Calculated properties

## Co(CO)(NO)(PH3) → Co(NO)(PH3) + CO (gas phase)
r2SCAN-D4//ωB97X-D3(BJ) results
remark: not checked against measurements
bond strength (BDE, 0 K): 2.14 eV

## gas-phase dissociation TiCl2(NEt2) → TiCl(NEt2) + Cl
PBE0-D3(BJ)//ωB97X-D3(BJ) results
remark: not checked against measurements
bond strength (BDE, 0 K): 4.76 eV

## gas-phase dissociation MePO3H2 → CH2P(O)(OH)2 + H, parent molecule: methylphosphonic acid
PBE0-D3(BJ)//ωB97X-D3(BJ) results
remark: not checked against measurements
bond strength (BDE, 0 K): 4.28 eV

## gas-phase dissociation InCl(NMe2)2 → InCl(NMe2) + NMe2
r2SCAN-D4//ωB97X-D3(BJ) results
remark: not checked against measurements
bond strength (BDE, 0 K): 1.84 eV

## gas-phase dissociation FeCp(SiH3)(CO)2 → FeCp(SiH3)(CO) + CO
r2SCAN-D4//ωB97X-D3(BJ) results
remark: not checked against measurements; the double hybrid and the other functionals disagree
bond strength (BDE, 0 K): 2.37 eV

## vapor-phase elimination of atomic Br from NHBr to give NH
CCSD(T)//ωB97X-D3(BJ) results
remark: not checked against measurements
bond strength (BDE, 0 K): 2.09 eV

## vapor-phase elimination of atomic H from HfHF2 to give HfF2
PBE0-D3(BJ)//ωB97X-D3(BJ) results
remark: not checked against measurements; the spin-orbit correction may lower a closed shell slightly too much
bond strength (BDE, 0 K): 3.04 eV

## InH3 + InH3 fragmentation channel of gas-phase (InH3)2
ωB97M-V//ωB97X-D3(BJ) results
remark: not checked against measurements
bond strength (BDE, 0 K): 0.89 eV